Simulation summary

Task: estimate the rev-vdW-DF2 result for Nb$_2$MoTe$_6$ (C2/m) ((100) plane strained biaxially by -0.5%).
Answer: density of states within about 0.2 eV of the Fermi energy 0.382 states/eV per atom, strain-induced change in total energy 0.480 meV per atom and avg. in-plane stress (+ = tension) -0.438 GPa

Q: What does GGA-PBEsol give for Zr$_2$SC (P6$_3$/mmc) (using the Nb$_2$SC cell parameters)?
A: The density of states within about 0.2 eV of the Fermi energy is 0.168 states/eV per atom.

Task: estimate the r²SCAN result for PtIr$_3$Ge$_2$ (P$\bar{6}$m2).
Answer: density of states within about 0.2 eV of the Fermi energy 0.384 states/eV per atom

Task: estimate the GGA-PBEsol result for La5As4P (R-3m).
Answer: density of states within about 0.2 eV of the Fermi energy 0.132 states/eV per atom

Q: What does GGA-PBEsol give for BaCaRh4In2 (P2/m) (+3.6% biaxial strain in the (001) plane)?
A: The density of states within about 0.2 eV of the Fermi energy is 0.762 states/eV per atom, the strain-induced change in total energy is 19.45 meV per atom and the avg. in-plane stress (+ = tension) is 3.571 GPa.

Task: estimate the vdW-DF-cx result for Hf$_3$Ni$_3$Ge$_2$Si (P$\bar{6}$2m) ((10$\bar{1}$0) plane strained biaxially by +3.6%).
Answer: density of states within about 0.2 eV of the Fermi energy 0.513 states/eV per atom

Q: What does r2SCAN+SOC give for Mg$_2$RhAl$_3$ (R$\bar{3}$m) (at 15 GPa)?
A: The density of states within about 0.2 eV of the Fermi energy is 0.280 states/eV per atom.

Task: estimate the optB88-vdW result for V3Te2Se4 (Cm) (+1% uniaxial strain along [010]).
Answer: density of states within about 0.2 eV of the Fermi energy 0.562 states/eV per atom

Task: estimate the HSE result for A15 Mo$_3$Pt (Pm$\bar{3}$n) (at 20 GPa).
Answer: density of states within about 0.2 eV of the Fermi energy 0.485 states/eV per atom

Task: estimate the r²SCAN result for Sc$_2$SiSe (R$\bar{3}$m) (using the Sc$_2$SiS cell parameters).
Answer: density of states within about 0.2 eV of the Fermi energy 0.207 states/eV per atom and mean Fermi speed 5.633 10⁵ m/s

Task: estimate the N12 result for B8 BeTe (at 10 GPa).
Answer: density of states within about 0.2 eV of the Fermi energy 0.163 states/eV per atom and mean Fermi speed 6.575 10⁵ m/s

Q: What does TASK give for Ta2MoSe4Te2 (P-6m2)?
A: The density of states within about 0.2 eV of the Fermi energy is 0.603 states/eV per atom.

Task: estimate the AM05 result for V2RhCo (P4/mmm).
Answer: density of states within about 0.2 eV of the Fermi energy 1.158 states/eV per atom and mean Fermi speed 3.138 10⁵ m/s

Q: What does r²SCAN give for Ti2CrRu (Fm-3m)?
A: The density of states within about 0.2 eV of the Fermi energy is 0.785 states/eV per atom, the mean Fermi speed is 3.507 10⁵ m/s, the DOS spin polarization near E$_F$ is -76.91 % and the largest local spin magnetic moment μ$_{spin}$ is 2.578 μ_B.

Q: What does GGA-PBEsol give for Au$_3$Cu$_4$Si (P4/mmm)?
A: The density of states within about 0.2 eV of the Fermi energy is 0.299 states/eV per atom.

Task: estimate the GGA-PBEsol result for MoMn$_2$Al$_5$ (I4/mmm) (uniaxial [100] strain of -4.5%).
Answer: density of states within about 0.2 eV of the Fermi energy 0.549 states/eV per atom, DOS spin polarization near E$_F$ -1.16 %, largest local spin magnetic moment μ$_{spin}$ 2.062 μ_B, strain-induced change in total energy 9.947 meV per atom and applied uniaxial stress (σ > 0 for tension) -4.959 GPa

Q: What does r²SCAN give for Nb$_2$Ni$_7$ (C2/m) ([100], [010] shear strain component = +3%)?
A: The density of states within about 0.2 eV of the Fermi energy is 0.724 states/eV per atom, the strain-induced change in total energy is 3.832 meV per atom and the shear component of the stress tensor is 3.449 GPa.

Task: estimate the TM result for Zr$_6$CuP$_2$ (P$\bar{6}$2m).
Answer: density of states within about 0.2 eV of the Fermi energy 0.928 states/eV per atom

Task: estimate the GGA-PBEsol result for BaNiSn3 (I4mm).
Answer: density of states within about 0.2 eV of the Fermi energy 0.369 states/eV per atom

Q: What does GGA-PBEsol give for IrTi$_7$ (Fm$\bar{3}$m)?
A: The density of states within about 0.2 eV of the Fermi energy is 1.758 states/eV per atom.

Q: What does AM05 give for TiNi$_7$ (P$\bar{6}$m2)?
A: The density of states within about 0.2 eV of the Fermi energy is 1.510 states/eV per atom, the DOS spin polarization near E$_F$ is -45.60 % and the largest local spin magnetic moment μ$_{spin}$ is 0.323 μ_B.

Task: estimate the GGA-PBEsol result for Fe3Co4Pd (Pm) (-1.5% biaxial strain in the (001) plane).
Answer: density of states within about 0.2 eV of the Fermi energy 0.859 states/eV per atom, DOS spin polarization near E$_F$ -60.64 %, largest local spin magnetic moment μ$_{spin}$ 2.640 μ_B, strain-induced change in total energy 2.230 meV per atom and avg. in-plane stress (+ = tension) -2.073 GPa

Q: What does GGA-PBEsol give for Hf4Pt3Co (Pm)?
A: The density of states within about 0.2 eV of the Fermi energy is 0.562 states/eV per atom, the Voigt–Reuss–Hill shear modulus is 51.46 GPa, the E$_{Hill}$ is 141.3 GPa, the ν$_H$ is 0.373, the longitudinal sound velocity v$_l$ (polycrystalline) is 3.988 km s⁻¹ and the shear sound speed (polycrystalline) is 1.794 km s⁻¹.

Task: estimate the r²SCAN result for NbMoMgC (P-3m1) (on the lattice of NbMoInC).
Answer: density of states within about 0.2 eV of the Fermi energy 0.609 states/eV per atom

Task: estimate the GGA-PBEsol result for MgFeIr$_2$ (Fm$\bar{3}$m).
Answer: density of states within about 0.2 eV of the Fermi energy 0.514 states/eV per atom, mean Fermi speed 4.041 10⁵ m/s, DOS spin polarization near E$_F$ 70.60 %, Voigt–Reuss–Hill shear modulus 101.0 GPa, E$_{Hill}$ 262.0 GPa and single-crystal elastic constant C11 303.2 GPa

Task: estimate the HSE result for Ti4W5 (I4/mmm) (+2.4% uniaxial strain along [100]).
Answer: density of states within about 0.2 eV of the Fermi energy 0.811 states/eV per atom, strain-induced change in total energy 4.245 meV per atom and applied uniaxial stress (σ > 0 for tension) 4.576 GPa

Task: estimate the r²SCAN result for Pd$_2$Si (P6$_3$/mmc) (at 15 GPa).
Answer: density of states within about 0.2 eV of the Fermi energy 0.383 states/eV per atom

Task: estimate the GGA-PBEsol result for SnGeSi4C4 (Cm) (-1.2% biaxial strain in the (010) plane).
Answer: density of states within about 0.2 eV of the Fermi energy 0.083 states/eV per atom, strain-induced change in total energy 4.814 meV per atom and avg. in-plane stress (+ = tension) -4.933 GPa

Task: estimate the GGA-PBEsol result for Y$_4$Rh$_2$Co$_2$BC (I4/mmm) (uniaxial [001] strain of -0.5%).
Answer: density of states within about 0.2 eV of the Fermi energy 0.791 states/eV per atom, DOS spin polarization near E$_F$ -8.34 %, largest local spin magnetic moment μ$_{spin}$ 0.244 μ_B, strain-induced change in total energy 0.472 meV per atom and applied uniaxial stress (σ > 0 for tension) -1.469 GPa

Q: What does GGA-PBEsol give for Ti$_2$CuAl$_2$ (I4mm) ((001) plane strained biaxially by +1%)?
A: The density of states within about 0.2 eV of the Fermi energy is 0.666 states/eV per atom, the strain-induced change in total energy is 1.279 meV per atom and the avg. in-plane stress (+ = tension) is 1.595 GPa.

Task: estimate the DFT-LDA result for 1T-NbS2 (P-3m1) (at 1.5 GPa).
Answer: density of states within about 0.2 eV of the Fermi energy 0.503 states/eV per atom and mean Fermi speed 5.231 10⁵ m/s

Task: estimate the GGA-PBEsol result for RuCoPbO$_6$ (P312) (-2.25% [0001] uniaxial strain, lateral dimensions fixed).
Answer: density of states within about 0.2 eV of the Fermi energy 0.431 states/eV per atom, DOS spin polarization near E$_F$ 36.10 %, largest local spin magnetic moment μ$_{spin}$ 0.622 μ_B, strain-induced change in total energy 2.069 meV per atom and applied uniaxial stress (σ > 0 for tension) -1.905 GPa